Computed values

## CuPdCa2N2 [Pmmm, no. 47]
r2SCAN results
calculated density: 4.848 g/cm^3
average nearest-neighbor distance ⟨dNN⟩: 2.086 Å
unit-cell parameter a: 3.664 Å
lattice parameter b: 3.814 Å
lattice parameter c: 6.817 Å
mean distance between the palladium site and the 2 closest atoms: 1.907 Å